First-principles data

When the aqueous cleavage of the Si-Si bond of Si(OSiH3)2(SiH3)-SiH3 (a cluster model of silicon under its native oxide) by HF (explicit solvation by 3 further H2O, 1 mol dm⁻³ etchant, by an associative mechanism) is calculated with ωB97M-V/SMD//B3LYP-D4 (remark: this method missed its lab check), the Gibbs free energy barrier at 25 °C (largest rise from the reactants or any preceding minimum) is 76.1 kJ/mol, the decadic logarithm of the Eyring–Polanyi rate per bond in s⁻¹ at 25 °C with etchant at 1 mol dm⁻³ is -0.5 and the Eyring log(k_2/M⁻¹ s⁻¹) per bond at 25 °C and infinite dilution is -0.5.
When the aqueous Si(OH)F2-OSiH3 + H3PO4 + H3O⁺ reaction (Si–O cleavage, SiO2 cluster model) (1 M pre-complexed etchant, +3 explicit H2O, associative route) is calculated with r2SCAN-D4/SMD//B3LYP-D4 (remark: this method missed its lab check), the Gibbs free energy barrier at 25 °C (largest rise from the reactants or any preceding minimum) is 53.4 kJ/mol and the log10 of the per-bond transition state theory rate in s⁻¹ at 25 °C with 1 M preformed etchant complex is 3.4.
When the Ge-Ge bond oxidation by aqueous H2O2 in wet etching of germanium (modeled as a GeH(GeH3)(OH)-GeH3 cluster) (explicit solvation by 3 extra waters, 1 molar etchant, oxidation in more than one elementary step) is calculated with LC-ωPBE-D3(BJ)/SMD//B3LYP-D4 (remark: this method missed its lab check; ωB97M-V's barriers for Ge and SiGe are far above those from measured etch rates), the Gibbs free energy barrier at 25 °C (largest rise from the reactants or any preceding minimum) is 173.1 kJ/mol and the decadic logarithm of the Eyring–Polanyi rate per bond in s⁻¹ at 25 °C with etchant at 1 mol dm⁻³ is -17.5.
We ran r2SCAN-D4/SMD//B3LYP-D4 on the hydrolytic ring opening of the silicon nitride model cluster Si(NH2)2NH(SiH2NH) at the Si–N bond of Si(NH2)2-NH with H3PO4 assistance in aqueous solution (3 additional H2O treated explicitly, etchant at 1 mol dm⁻³, associative route as a second alternative to the lowest found) (remark: this method missed its lab check; ωB97M-V's Si-N barriers are far below those from measured etch rates) and found that its Gibbs free energy barrier at 25 °C (largest rise from the reactants or any preceding minimum) is 28.9 kJ/mol.
When Si–Si bond hydrolysis by liquid water at the (100)-like SiH(OH)-Si edge site of the H-terminated Si10 cage cluster (direct mechanism in pure water, no adduct, 3 extra explicit H2O) is calculated with ωB97M-V/C-PCM//B3LYP-D4 (remark: this method missed its lab check), the Gibbs free energy barrier at 25 °C (largest rise from the reactants or any preceding minimum) is 86.3 kJ/mol and the log₁₀(k_TST/s⁻¹) per bond (pure H₂O, 25 °C) is -2.3.
We ran LC-ωPBE-D3(BJ)/SMD//B3LYP-D4 on the Si-Ge bond-breaking step in wet etching of SiGe (modeled by the Si(SiH3)2(OH)-GeH3 cluster) by liquid water (direct mechanism in pure water, no adduct, 3 extra explicit H2O) (remark: this method missed its lab check; ωB97M-V's barriers for Ge and SiGe are far above those from measured etch rates) and found that its Gibbs free energy barrier at 25 °C (largest rise from the reactants or any preceding minimum) is 91.4 kJ/mol and its log₁₀(k_TST/s⁻¹) per bond (pure H₂O, 25 °C) is -3.2.
We ran PBE0-D3(BJ)/SMD//B3LYP-D4 on the aqueous cleavage of the Si-N bond of Si(NH2)F2-NHSiH3 (a cluster model of silicon nitride) by acid hydrolysis with H3O⁺ (3 further explicit waters, etchant at 1 mol/L, associative path) (remark: this method missed its lab check; probably overstates the barrier, as another protonated group would leave first; ωB97M-V's Si-N barriers are far below those from measured etch rates) and found that its Gibbs free energy barrier at 25 °C (largest rise from the reactants or any preceding minimum) is 41.7 kJ/mol and its decadic logarithm of the Eyring–Polanyi rate per bond in s⁻¹ at 25 °C with etchant at 1 mol dm⁻³ is 5.5.
When In–Sb bond scission in InCl2(H2O)-SbH2, a molecular model of InSb, via acidic hydrolysis with H3O⁺ in water (1 M etchant, +3 explicit H2O, hydrolytic cleavage) is calculated with ωB97M-V/SMD//B3LYP-D4 (remark: this method missed its lab check; the metal has fewer neighbors than in many solids, so may react far more easily than its film; the metal may hold too few waters; ωB97M-V's barriers on metals are below measured ones), the Gibbs free energy barrier at 25 °C (largest rise from the reactants or any preceding minimum) is 108.7 kJ/mol and the decadic logarithm of the Eyring–Polanyi rate per bond in s⁻¹ at 25 °C with etchant at 1 mol dm⁻³ is -6.3.
When the aqueous cleavage of the Si-O bond of Si(OSiH3)F2-OSiH3 (a cluster model of SiO2) by H2PO4⁻ (3 further explicit waters, etchant at 1 mol/L, an alternative to the lowest path found, associative path) is calculated with r2SCAN-D4/SMD//B3LYP-D4 (remark: this method missed its lab check), the Gibbs free energy barrier at 25 °C (largest rise from the reactants or any preceding minimum) is 39.9 kJ/mol.
When the aqueous cleavage of the Ge-O bond of Ge(OH)3-OSi(OH)3 (a cluster model of SiGe's oxide) by HF2⁻ (3 further explicit waters, etchant at 1 mol/L, an alternative to the lowest path found, associative path) is calculated with LC-ωPBE-D3(BJ)/SMD//B3LYP-D4 (remark: this method missed its lab check; the vibrations don't confirm a saddle), the Gibbs free energy barrier at 25 °C (largest rise from the reactants or any preceding minimum) is 35.6 kJ/mol.
When aqueous Si–N cleavage of the Si(NH2)(OH)2-NHSiH3 cluster model of SiN_x with water as the reactant and H3PO4 as the promoter (explicit solvation by 3 further H2O, 1 mol dm⁻³ etchant, by an associative mechanism) is calculated with r2SCAN-D4/SMD//B3LYP-D4 (remark: this method missed its lab check; probably overstates the barrier, as another protonated group would leave first; ωB97M-V's Si-N barriers are far below those from measured etch rates), the Gibbs free energy barrier at 25 °C (largest rise from the reactants or any preceding minimum, including off-path minima) is 43.9 kJ/mol and the decadic logarithm of the Eyring–Polanyi rate per bond in s⁻¹ at 25 °C with etchant at 1 mol dm⁻³ is 5.1.
We ran ωB97M-V/SMD//B3LYP-D4 on the aqueous cleavage of the Si-F bond of Si(OH)3-F by water (helped by F⁻) (explicit solvation by 3 further H2O, 1 mol dm⁻³ etchant, by an associative mechanism) (remark: this method missed its lab check) and found that its Gibbs free energy barrier at 25 °C (largest rise from the reactants or any preceding minimum) is 54.8 kJ/mol, its decadic logarithm of the Eyring–Polanyi rate per bond in s⁻¹ at 25 °C with etchant at 1 mol dm⁻³ is 3.2 and its Eyring log(k_2/M⁻¹ s⁻¹) per bond at 25 °C and infinite dilution is 3.2.